* splitting of Al(CH₃)₂ClI* into Al(CH₃)ClI* and CH₃* on the Al₃Ti(110) surface with aluminum as the outermost layer: rev-vdW-DF2 (remark: further bonds break past the saddle) TS Al···C distance (bond cleavage) 3.85 angstrom, rigid-slab imaginary frequency at the first-order saddle point, given as a positive number 81 cm⁻¹, transition-state net Bader charge of the adsorbate -0.77 e, ZPE correction to Ea,fwd -0.02 eV